Calculated properties

1. GeSi3C3Sn (No. 156): TPSS D(E) averaged from about 0.4 eV below to about 0.4 eV above E_F 0.127 states/eV per atom
2. Ta2WReS8 (No. 25): DFT-LDA D(E) averaged from about 0.4 eV below to about 0.4 eV above E_F 0.220 states/eV per atom
3. Nb2AlC MAX phase, nitrogen-for-carbon substitution (N_C), 1 out of 8: DFT (PBE) D(E) averaged from about 0.4 eV below to about 0.4 eV above E_F 0.361 states/eV per atom
4. NbMoSn2S5Se3 (No. 8): rev-vdW-DF2 (remark: doubtful: the average over energy may be far from the value at the Fermi level itself, and can even change the other way) D(E) averaged from about 0.4 eV below to about 0.4 eV above E_F 0.424 states/eV per atom
5. AgCuAs2Te2 (Pmn21): DFT (PBE) D(E) averaged from about 0.4 eV below to about 0.4 eV above E_F 0.245 states/eV per atom
6. InLiO (No. 123), at a (001) biaxial strain of -1.5%, indices referred to the ordered structure's axes: BLYP D(E) averaged from about 0.4 eV below to about 0.4 eV above E_F 0.164 states/eV per atom
7. CeIr2 (No. 227): DFT (PBE) D(E) averaged from about 0.4 eV below to about 0.4 eV above E_F 1.694 states/eV per atom
8. Nb2ZrC3 (P-3m1), O substituting for C (next to 3 Nb and 3 Zr), 16.7% O: DFT (PBEsol) D(E) averaged from about 0.4 eV below to about 0.4 eV above E_F 0.335 states/eV per atom
9. ScNbRu2Si2 (Pmn21): RPBE D(E) averaged from about 0.4 eV below to about 0.4 eV above E_F 0.579 states/eV per atom
10. NbMoSe4 (P-6m2), neutral Mo-on-Nb antisite, 24-atom cell: GFN1-xTB (tight binding) D(E) averaged from about 0.4 eV below to about 0.4 eV above E_F 0.426 states/eV per atom
11. NbWS2Te2 (No. 156), bismuth-for-tellurium substitution (Bi_Te) (next to 3 Nb), 25% Bi substitution: PBE+D3(BJ) (remark: doubtful) D(E) averaged from about 0.4 eV below to about 0.4 eV above E_F 0.414 states/eV per atom
12. Co (No. 63): DFT-LDA D(E) averaged from about 0.4 eV below to about 0.4 eV above E_F 1.095 states/eV per atom, spin polarization ratio near the Fermi energy -40.92 %, max. atomic spin moment m_s 1.568 μ_B [lab value: Co (phase not stated): ordered moment 1.71 μB (for Co, net of 3d and 4s parts, neutron diffraction)]
13. W2Ti2C3Si (No. 164), niobium-for-tungsten substitution (Nb_W) (6-fold site), 25% Nb substitution: DFT (PBEsol) D(E) averaged from about 0.4 eV below to about 0.4 eV above E_F 0.373 states/eV per atom
14. Ge3C (No. 160), neutral carbon-on-germanium antisite defect (C_Ge) (next to 3 C), calculated in a cell of 28 atoms: DFT-LDA D(E) averaged from about 0.4 eV below to about 0.4 eV above E_F 0.200 states/eV per atom
15. Li5TlIn (No. 160), tin-for-thallium substitution (Sn_Tl), 1 out of 4: PBE+D3(BJ) D(E) averaged from about 0.4 eV below to about 0.4 eV above E_F 0.304 states/eV per atom
16. MoReS2Te2 (No. 44): AM05 D(E) averaged from about 0.4 eV below to about 0.4 eV above E_F 0.396 states/eV per atom
17. CaF2-type PtAl2, tin-for-aluminum substitution (Sn_Al), 1 out of 16: DFT (PBE) D(E) averaged from about 0.4 eV below to about 0.4 eV above E_F 0.383 states/eV per atom
18. FeCo6 (No. 148): revTPSS D(E) averaged from about 0.4 eV below to about 0.4 eV above E_F 0.960 states/eV per atom, spin polarization ratio near the Fermi energy -62.96 %, max. atomic spin moment m_s 2.531 μ_B
19. Ga6N5P (No. 156): revTPSS D(E) averaged from about 0.4 eV below to about 0.4 eV above E_F 0.048 states/eV per atom
20. NbCo2 (No. 227), neutral vacant niobium site (Va_Nb), calculated in a cell of 24 atoms: DFT (PBEsol) D(E) averaged from about 0.4 eV below to about 0.4 eV above E_F 1.428 states/eV per atom
21. CaIn2 (No. 194), scandium-for-calcium substitution (Sc_Ca), 1 out of 12: DFT (PBEsol) D(E) averaged from about 0.4 eV below to about 0.4 eV above E_F 0.261 states/eV per atom
22. Ta2GaC MAX phase, boron-for-carbon substitution (B_C), 1 out of 8: DFT (PBEsol) D(E) averaged from about 0.4 eV below to about 0.4 eV above E_F 0.340 states/eV per atom
23. CoNiSi4 (No. 166): TPSS D(E) averaged from about 0.4 eV below to about 0.4 eV above E_F 0.182 states/eV per atom
24. Hf6O (No. 163): DFT (PBEsol) D(E) averaged from about 0.4 eV below to about 0.4 eV above E_F 0.601 states/eV per atom
25. LiCuZr4Sb6 (I-42m): DFT (PBEsol) D(E) averaged from about 0.4 eV below to about 0.4 eV above E_F 0.558 states/eV per atom
26. MoN (No. 156), phosphorus-for-nitrogen substitution (P_N), 1 out of 18: DFT-LDA D(E) averaged from about 0.4 eV below to about 0.4 eV above E_F 0.538 states/eV per atom
27. LiPt6Pd (P4/mmm), neutral B interstitial, 32-atom cell: RPBE D(E) averaged from about 0.4 eV below to about 0.4 eV above E_F 0.976 states/eV per atom
28. Ir2PdCuB2 (No. 9), neutral iridium-on-boron antisite defect (Ir_B) (next to 1 Cu, 4 Ir and 2 Pd), calculated in a cell of 24 atoms: DFT (PBE) D(E) averaged from about 0.4 eV below to about 0.4 eV above E_F 0.480 states/eV per atom
29. HfTa4C5 (R-3m), Nb substituting for Hf, 1 in 4: r²SCAN+D3(BJ) D(E) averaged from about 0.4 eV below to about 0.4 eV above E_F 0.282 states/eV per atom
30. Si2CGe (Pmm2), N substituting for C, 1 in 8: r2SCAN meta-GGA D(E) averaged from about 0.4 eV below to about 0.4 eV above E_F 0.194 states/eV per atom
31. YGe3 (C2/c), Zr substituting for Y, 1 in 8: DFT (PBEsol) D(E) averaged from about 0.4 eV below to about 0.4 eV above E_F 0.313 states/eV per atom
32. TaW2MoS8 (No. 187): DFT (PBEsol) D(E) averaged from about 0.4 eV below to about 0.4 eV above E_F 0.174 states/eV per atom